DFT results

Formula	Symmetry	Case	Functional	Remark	Result
CuMg3Pt2Y3	P31m	neutral Mg antisite on the Y site (MgY), 27-atom cell, from the pure elements	DFT (PBEsol)	-	E_form 0.90 eV
ordered Mg0.25Zn0.75Pd	P4/mmm	neutral Pd antisite on the Mg site (PdMg), 32-atom cell, from the pure elements	DFT (r2SCAN)	-	E_form 0.99 eV
AgAl3Cu	I4mm	-	MGGAC	-	density of electronic states g(E) within roughly 0.2 eV on either side of the Fermi level 0.315 states/eV per atom
TaW5	C2/m	(100) face, 19.0 Å film	DFT (LDA)	-	work function φ 3.98 eV
Ag5Au	P-62m	(10-10) face, 17.1 Å film	hybrid DFT (HSE06)	doubtful: it includes the strain energy of another functional's geometry	surface energy σ 0.86 J/m^2
Ba3Ge2Mg	Ibam	(100) face, 11.5 Å film	DFT (LDA)	doubtful: it includes the strain energy of another functional's geometry	surface energy σ 0.71 J/m^2
Fr2NaLi3P2	Pm	-	PET-MAD-S 1.6 (machine-learned potential)	-	atomic volume 27.2 Å³ per atom
Al8CoSc2	P4/mmm	Nb dopant on a Sc site (NbSc), 1 in 8	PET-OMat-S (machine-learned potential)	-	energy of substitution 0.65 eV
CoS2O6F2	P-3	-	SOGGA	-	net magnetization 0.27 μB/atom
Br6Rb2Zr	Fm-3m	(111) face, 6.1 Å film	HISS	doubtful: it includes the strain energy of another functional's geometry	surface energy σ 0.05 J/m^2
CrMoTa4	P4/mmm	(110) face, 6.7 Å film	hybrid DFT (HSE06)	-	work function φ 4.80 eV
As2CaRu2	I4/mmm	-	DFT (PBEsol)	-	calculated E_gap 0.00 eV